Computed values

HSE06@PBE predicts that the Ge1 O4 Si1 (110) surface (I41md, No. 109) (4.3 Å thin film) has an electron affinity of 5.16 eV.
PBE+D3(BJ) gives a neutral Sr vacancy defect in H6 Mg1 Sr2 (P-3m1, No. 164) (relative to the pure elements, supercell of 27 atoms) (remark: doubtful: it includes the strain energy of another functional's geometry) a defect formation energy of 6.17 eV.
PBE gives As2 O6 Pb1 (P-31m, No. 162) a volume of 13.2 Å³ per atom.
SevenNet-l3i5 (machine-learned potential) gives Fe3 Ge1 Rh3 Si2 (P-6, No. 174) a bulk modulus of 153 GPa.
PET-OMat-S (machine-learned potential) gives a Sb-for-Mo substitution (site 2 of 2) in Mo3 S8 W1 (Imm2, No. 44) (1 out of 6) (remark: doubtful: it includes the strain energy of another functional's geometry) a substitution energy of 5.42 eV.
TPSS predicts that Cd10SeSTe8 (Pm) has a hole mass (harmonic mean over directions) of 0.190 m_e.
PBEsol predicts that the Ga2 N5 Sc3 (110) surface (I4/mmm, No. 139) (8.8 Å thin film) has an electron affinity of 3.21 eV.
r2SCAN+D4 gives the (100) surface of θ-Al2O3 (C2/m) (11.5 Å film) an ionization potential of 7.27 eV.
PBEsol predicts that the Ge3 Se1 Sn2 Te4 (010) surface (Cm, No. 8) (4.2 Å thin film) has a mean distance to the nearest neighbour of 2.749 Å.
RPBE predicts that an Al-for-Cd substitution (12-fold site) in Cd13 K1 (Fm-3c, No. 226) (1 out of 26) (remark: doubtful: the k-mesh, or the interpolation on it, may be too coarse) has a density of states within about 0.4 eV of the Fermi level of 0.201 states/eV per atom.
PBEsol predicts that the Ag1 Al1 Cu1 (11-20) surface (P3m1, No. 156) (4.2 Å thin film) has a work function of 4.53 eV.
LAK gives an Ag-for-Tl substitution in In1 Tl1 (R-3m, No. 166) (1 out of 16) (remark: doubtful: it includes the strain energy of another functional's geometry) a substitution energy of 0.08 eV.